{"compound": "RbGdSe4", "space_group": "P4/nbm", "method": "r²SCAN+rVV10", "volume [A^3/atom]": 28.1}
{"compound": "Ca5Ag2Au2", "space_group": "Cmce", "method": "r2SCAN", "formation energy [eV/atom]": -0.51}
{"compound": "CuIrS4", "space_group": "P2_1/c", "method": "r2SCAN", "CIELAB lightness L*": 65, "CIELAB a*": 7, "yellowness (b*)": 4, "CIELAB chroma": 8}
{"compound": "Sr2DyCu2GaO7", "space_group": "Ima2", "method": "r²SCAN+U", "net magnetic moment excluding 4f moments [μB per formula unit]": 0.00}
{"compound": "Cu2ZrSe3", "space_group": "C2/m", "method": "r2SCAN", "volume [A^3/atom]": 21.2}
{"compound": "BaPt2CuGa4", "space_group": "R-3m", "method": "r2SCAN", "principal EFG component V_zz at the Ba site [×10²¹ V/m²]": -1.02, "η_Q(Ba)": 0.00, "unsigned quadrupole coupling constant (QCC) of Ba [MHz]": 5.84, "highest nuclear quadrupole resonance frequency of barium [MHz]": 2.92, "principal EFG component V_zz at the Cu site [×10²¹ V/m²]": -0.59, "η_Q(Cu)": 0.00}
{"compound": "BaLaAu2Zn2", "space_group": "P-3m1", "method": "r2SCAN", "electronic density of states N(E_F) with SO coupling [per eV per atom]": 0.53}
{"compound": "C4N5S3", "space_group": "P-1", "method": "r²SCAN+rVV10", "C44 [GPa]": 12.1, "C55 [GPa]": 15.8, "C66 [GPa]": 16.6, "C14 [GPa]": 4.8, "C15 [GPa]": 3.8, "C16 [GPa]": 4.5}
{"compound": "Ba2FeNbO6", "space_group": "P-3m1", "method": "r²SCAN+U", "formation energy [eV/atom]": -2.91}
{"compound": "MnRuSi", "space_group": "Pnma", "method": "r2SCAN", "remark": "metallic, and in good metals electrons carry most of the heat", "ratio of bulk modulus to shear modulus": 2.23, "v_l [km/s]": 5.90, "shear wave velocity [km/s]": 3.12, "Debye velocity [km/s]": 3.49, "θ_Debye [K]": 431, "κ_ph,min [W/m-K]": 1.2}
{"compound": "NdCu4Au", "space_group": "F-43m", "method": "r2SCAN", "imaginary part of the interband dielectric function at 3 eV": 13, "imaginary part of the interband dielectric function at 5 eV": 8.6}
{"compound": "RhSi3P3", "space_group": "P1", "method": "r2SCAN", "C24 [GPa]": -2.4, "C25 [GPa]": 17.1, "C26 [GPa]": 22.2, "C34 [GPa]": -15.5, "C35 [GPa]": -19.1, "C36 [GPa]": -24.5}
{"compound": "TiPt2Cu", "space_group": "I4/mmm", "method": "r2SCAN", "CIELAB lightness L*": 80, "CIELAB a*": -2, "yellowness (b*)": 1, "CIELAB chroma": 2}
{"compound": "MnCmO3", "space_group": "Pnma", "method": "r²SCAN+U", "magnetic moment at the Mn site [μB]": -3.34, "magnetic moment per Cm site [μB]": 6.38}
{"compound": "LaNiP", "space_group": "I4_1md", "method": "r2SCAN", "minimum Ni–P interatomic distance [angstrom]": 2.32, "minimum La–Ni interatomic distance [angstrom]": 3.03}
{"compound": "Ba2Mg4Zn3Al", "space_group": "P-4m2", "method": "r2SCAN", "Ba 5d partial density of states at the Fermi level per eV per Ba atom": 1.14, "Zn 3d partial density of states at the Fermi level per eV per Zn atom": 0.004, "Al 3p partial density of states at the Fermi level per eV per Al atom": 0.72}
{"compound": "Tl2CdInCl5", "space_group": "Immm", "method": "r²SCAN+rVV10", "formation energy [eV/atom]": -1.18}
{"compound": "Sc2Cr4Ge3C3", "space_group": "C2/c", "method": "r2SCAN", "volume [A^3/atom]": 12.8}
{"compound": "SrNi3Ga2", "space_group": "P6/mmm", "method": "r2SCAN", "B_0 [GPa]": 111}
{"compound": "BaAgAu2Ga2", "space_group": "P-3m1", "method": "r2SCAN", "B_0 [GPa]": 69}
{"compound": "Cd2OSe", "space_group": "I-42d", "method": "r2SCAN", "principal EFG component V_zz at the Cd site [×10²¹ V/m²]": -7.09, "η_Q(Cd)": 0.56, "principal EFG component V_zz at the O site [×10²¹ V/m²]": 2.12, "η_Q(O)": 0.00, "unsigned quadrupole coupling constant (QCC) of O [MHz]": 1.31, "highest nuclear quadrupole resonance frequency of oxygen [MHz]": 0.393}
{"compound": "CsTlThTe3", "space_group": "P2_1/m", "method": "r²SCAN+rVV10", "principal EFG component V_zz at the Cs site [×10²¹ V/m²]": 3.30, "η_Q(Cs)": 0.82, "unsigned quadrupole coupling constant (QCC) of Cs [MHz]": 0.273, "highest nuclear quadrupole resonance frequency of cesium [MHz]": 0.054, "principal EFG component V_zz at the Tl site [×10²¹ V/m²]": 8.68, "η_Q(Tl)": 0.76}
{"compound": "Sc2IrPd", "space_group": "P4/mmm", "method": "r2SCAN", "abs. cross section per particle volume (small sphere in water, 400–700 nm) [μm²/μm³]": 24, "abs. cross section per particle volume (small sphere in water, 700–1350 nm) [μm²/μm³]": 6.4}
{"compound": "Li6BeO4", "space_group": "P6_3mc", "method": "r²SCAN shifted to the HSE06 gap", "n_⊥c (λ = 589 nm)": 1.65, "refractive index n in the crystallographic c direction at λ = 589 nm": 1.64}
{"compound": "YIrCu4", "space_group": "F-43m", "method": "r2SCAN", "number of 4d electrons per yttrium atom in filled states": 2.4, "mean energy of the filled yttrium 4d states measured from the Fermi level [eV]": -3.01, "number of 5d electrons per iridium atom in filled states": 8.3, "mean energy of the filled iridium 5d states measured from the Fermi level [eV]": -2.00, "number of 3d electrons per copper atom in filled states": 9.7, "mean energy of the filled copper 3d states measured from the Fermi level [eV]": -3.20}
{"compound": "KTlFe2Br8", "space_group": "P-1", "method": "r²SCAN+U+rVV10", "m_e* [m₀]": 6.70}
{"compound": "C7H5N", "space_group": "Pc", "method": "r²SCAN+rVV10", "hole effective mass along the b axis [m₀]": 10, "hole effective mass at 2° from the normal to the bc plane [m₀]": 11, "m_h at 2° to [001] [m₀]": 20}
{"compound": "Rb2Pb2Ti2O7", "space_group": "P-3m1", "method": "r²SCAN shifted to the HSE06 gap", "photon energy at which the direct absorption coefficient reaches 1 μm⁻¹ [eV]": 4.58, "theoretical absorption edge offset above E_g [eV]": 0.35, "photon energy at which the direct absorption coefficient reaches 10 μm⁻¹ [eV]": 4.69, "optical absorption coefficient for vertical transitions at a wavelength of 589 nm [per μm]": 0.00, "ideal solar cell efficiency for a 0.5 μm thick absorber with direct absorption only [%]": 0.0}
{"compound": "Mg2Al3TiS8", "space_group": "R-3m", "method": "r2SCAN", "formation energy relative to the convex hull [meV/atom]": 48, "E_coh [eV/atom]": 4.45, "calculated density [g/cm3]": 2.68}
{"compound": "CrO(PO4)", "space_group": "Cc", "method": "r²SCAN+U", "average Bader volume per Cr atom [Å3]": 6.8, "average Bader volume per P atom [Å3]": 2.8, "average Bader volume per O atom [Å3]": 14.3}
{"compound": "LaGaSe2", "space_group": "Pm", "method": "r²SCAN+rVV10 shifted to the HSE06 gap", "theoretical absorption edge offset above E_g [eV]": 0.78, "photon energy at which the direct absorption coefficient reaches 10 μm⁻¹ [eV]": 1.98, "optical absorption coefficient for vertical transitions at a wavelength of 589 nm [per μm]": 13, "ideal solar cell efficiency for a 0.5 μm thick absorber with direct absorption only [%]": 12.7}
{"compound": "Mo2Co21B6", "space_group": "Fm-3m", "method": "r2SCAN", "saturation magnetization [T]": 1.03, "spin polarisation at the Fermi level [%]": -44}